DFT results

Task: estimate the r²SCAN result for an O vacancy holding one H (charge 0; as H on metal; the missing O was bonded to 1 In, 1 Ga and 2 Zn; nearest metals Zn at 1.7 Å, In at 2.1 Å, Ga at 2.3 Å, Zn at 2.4 Å and In at 3.4 Å) in amorphous InGaZnO4 cooled from the melt at 270 K/ps (remark: not checked against measurements; a learned potential made the glass; it may ionize in a larger cell; this form is never the stable one in HSE06).
Answer: root-mean-square width of the entire electron spin resonance spectrum arising from indium, gallium and hydrogen hyperfine interactions 195.5 mT, rms width of the whole ESR spectrum from In, Ga and H hyperfine coupling with the dominant nucleus omitted 60.1 mT and spin participation ratio (as a fraction of a cell of about 170 atoms) 0.056

Task: estimate the r²SCAN result for an O vacancy (charge +1; the missing O was bonded to 3 Ga; nearest metals Ga at 1.7 Å, Ga at 1.8 Å, Ga at 2.3 Å, Ga at 2.7 Å and Ga at 3.4 Å) in amorphous indium-gallium oxide (1:5 In:Ga) (remark: not checked against measurements; a learned potential made the glass; the structure isn't a minimum in HSE06; this form is never the stable one in HSE06).
Answer: root-mean-square width of the entire electron spin resonance spectrum arising from indium, gallium and hydrogen hyperfine interactions 64.0 mT, rms width of the whole ESR spectrum from In, Ga and H hyperfine coupling with the dominant nucleus omitted 31.1 mT and spin participation ratio (as a fraction of a cell of about 180 atoms) 0.045

Task: estimate the LAK on r2SCAN geometries result for an O vacancy (charge +1; the missing O was bonded to 2 Ga and 2 Zn; nearest metals Zn at 1.4 Å, Ga at 1.8 Å, Zn at 2.3 Å, Ga at 2.3 Å and Ga at 3.4 Å) in a-In–Ga–Zn–O with cation ratio In:Ga:Zn = 1:3:2 (remark: not checked against measurements; a learned potential made the glass; this form is never the stable one in HSE06).
Answer: root-mean-square width of the entire electron spin resonance spectrum arising from indium, gallium and hydrogen hyperfine interactions 95.3 mT, rms width of the whole ESR spectrum from In, Ga and H hyperfine coupling with the dominant nucleus omitted 4.8 mT and spin participation ratio (as a fraction of a cell of about 170 atoms) 0.039

Q: What does HSE06 on r2SCAN geometries give for an O vacancy (charge +1; the missing O was bonded to 1 In and 2 Ga; nearest metals Ga at 1.7 Å, In at 2.7 Å, Ga at 2.9 Å, Ga at 3.0 Å and Zn at 3.1 Å) in a-In–Ga–Zn–O with cation ratio In:Ga:Zn = 1:2:1 (remark: not checked against measurements; a learned potential made the glass; this form is never the stable one in HSE06)?
A: The root-mean-square width of the entire electron spin resonance spectrum arising from indium, gallium and hydrogen hyperfine interactions is 146.9 mT, the rms width of the whole ESR spectrum from In, Ga and H hyperfine coupling with the dominant nucleus omitted is 4.8 mT and the spin participation ratio (as a fraction of a cell of about 170 atoms) is 0.018.

Task: estimate the HSE06 on r2SCAN geometries result for interstitial H (charge 0; as a hydroxyl; nearest metals Ga at 2.1 Å, Ga at 2.5 Å, Ga at 2.6 Å, Ga at 3.0 Å and Ga at 3.0 Å) in amorphous Ga2O3 (remark: not checked against measurements; a learned potential made the glass; it may ionize in a larger cell; this form is never the stable one in HSE06).
Answer: root-mean-square width of the entire electron spin resonance spectrum arising from indium, gallium and hydrogen hyperfine interactions 107.7 mT, rms width of the whole ESR spectrum from In, Ga and H hyperfine coupling with the dominant nucleus omitted 7.9 mT and spin participation ratio (as a fraction of a cell of about 180 atoms) 0.026

Q: What does HSE06 on r2SCAN geometries give for an O vacancy (charge +1; the missing O was bonded to 1 Ga and 3 Zn; nearest metals Zn at 1.8 Å, Ga at 1.8 Å, Zn at 2.4 Å, Zn at 2.7 Å and Zn at 3.3 Å) in amorphous In-Ga-Zn oxide (In:Ga:Zn = 1:3:6) (remark: not checked against measurements; a learned potential made the glass; this form is never the stable one in HSE06)?
A: The root-mean-square width of the entire electron spin resonance spectrum arising from indium, gallium and hydrogen hyperfine interactions is 57.5 mT, the rms width of the whole ESR spectrum from In, Ga and H hyperfine coupling with the dominant nucleus omitted is 3.0 mT and the spin participation ratio (as a fraction of a cell of about 150 atoms) is 0.044.

Task: estimate the LAK on r2SCAN geometries result for an O vacancy holding two H (charge +1; as H2; the missing O was bonded to 3 Ga; nearest metals Ga at 1.7 Å, Ga at 2.6 Å, Ga at 2.8 Å, Ga at 2.9 Å and Ga at 3.4 Å) in amorphous gallium-zinc oxide (5:1 Ga:Zn) (remark: not checked against measurements; a learned potential made the glass; this form is never the stable one in HSE06).
Answer: root-mean-square width of the entire electron spin resonance spectrum arising from indium, gallium and hydrogen hyperfine interactions 166.6 mT, rms width of the whole ESR spectrum from In, Ga and H hyperfine coupling with the dominant nucleus omitted 4.2 mT and spin participation ratio (as a fraction of a cell of about 170 atoms) 0.019

Task: estimate the HSE06 on r2SCAN geometries result for an O vacancy (charge +1; the missing O was bonded to 2 Ga and 1 Zn; nearest metals Ga at 1.8 Å, Ga at 2.0 Å, Zn at 2.6 Å, Zn at 3.0 Å and Zn at 3.4 Å) in amorphous gallium-zinc oxide (1:5 Ga:Zn) (remark: not checked against measurements; a learned potential made the glass; this form is never the stable one in HSE06).
Answer: root-mean-square width of the entire electron spin resonance spectrum arising from indium, gallium and hydrogen hyperfine interactions 39.4 mT, rms width of the whole ESR spectrum from In, Ga and H hyperfine coupling with the dominant nucleus omitted 22.7 mT and spin participation ratio (as a fraction of a cell of about 150 atoms) 0.059